DFT results

clean TiN(100) slab versus an a-Si3N4 slab with mixed termination (4.3 NH2 + 4.3 NH per nm²), initial uptake of tricarbonyl(trimethylenemethane)ruthenium after the inhibitor hexanethiol (100 Pa; a layer with a one-molecule gap in each cell wherever it stays), precursor at 10 Pa
functional: transition-state theory on optB88-vdW//r2SCAN+rVV10 (no better than guessing on published processes)
remark: r2SCAN+rVV10 missed its lab check on sticking probabilities; first steps on ideal surfaces, not a film's selectivity; one patch of a glass that a learned potential made; the limits are for a further step that takes 1 s or no time; the slab has a lower form; this approach missed its lab check on selectivity; uptake on Si3N4 is rough; uptake on TiN(100) is rough
lower-bound estimate of the decadic logarithm of the uptake-rate ratio of TiN(100) to Si3N4 at 150 °C: -27.6
lower-bound estimate of the decadic logarithm of the uptake-rate ratio of TiN(100) to Si3N4 at 250 °C: -22.6
upper estimate of the log10 relative uptake rate, TiN (100) versus Si3N4, at 150 °C: -14.9
upper estimate of the log10 relative uptake rate, TiN (100) versus Si3N4, at 250 °C: -11.0